DFT results

* UMnGa5 (P4/mmm): DFT-r2SCAN plasma frequency ω_p 3.46 eV, Fermi velocity v_F (rms) 4.67 ×10⁵ m/s, product of electrical resistivity ρ and carrier mean free path λ 20.5 ×10⁻¹⁶ Ω m², smallest intraband plasma frequency 3.26 eV, highest plasma frequency ω_p in any direction 3.84 eV, resistivity × MFP along the best axis 16.9 ×10⁻¹⁶ Ω m²
* SrLaAgTe2S (Cmcm): r²SCAN+rVV10 average electron effective mass 0.63 m0
* Sc3RhGa3Ge2 (P-62m): DFT-r2SCAN 3d orbital population per Sc atom (occupied states) 1.9, occupied Sc 3d band centre relative to E_F -2.44 eV, 4d orbital population per Rh atom (occupied states) 8.4, occupied Rh 4d band centre relative to E_F -3.21 eV, 4s orbital population per Ga atom (occupied states) 1.0, occupied Ga 4s band centre relative to E_F -7.52 eV
* LaPtAg (Pmma): DFT-r2SCAN volume 24.1 Å^3/atom
* SmAu3Al7 (R-3c): DFT-r2SCAN (remark: 4f levels left out) calculated band gap including spin-orbit coupling 0.00 eV
* YMg4Ag5 (P4/mmm): DFT-r2SCAN Y 4d contribution to N(E_F) in states per eV per Y atom 0.95, Ag 4d contribution to N(E_F) in states per eV per Ag atom 0.034
* FeNi2Pt (P4/mmm): DFT-r2SCAN modulus of rigidity 107 GPa, Young modulus 276 GPa, Poisson's ratio 0.29, crystallographic density D_x 12.5 g/cm3, inverse volume compressibility 220 GPa, universal anisotropy index A^U 0.54
* KBiTe2 (R-3m): r²SCAN+rVV10 ΔE_f -0.73 eV atom⁻¹
* Bi2MnF8 (C2/m): DFT-HSE06 size of the largest magnetic moment inside any manganese atomic sphere 4.37 Bohr magnetons
* CsIF6 (R-3): r²SCAN shifted to the HSE06 gap with spin–orbit coupling real part of the refractive index at 589 nm with the electric field perpendicular to c 1.68, RI at 589 nm (along c) 1.69
* Bi2Ga2Al2O9 (Pbam): DFT-r2SCAN effective hole mass parallel to a 2.0 m0, hole effective mass along the b axis 3.6 m0, effective hole mass along the crystallographic c axis 10 m0
* Ca3FeN3 (Cmcm): DFT-r2SCAN energy separation to the next valence band of the same spin 0.05 eV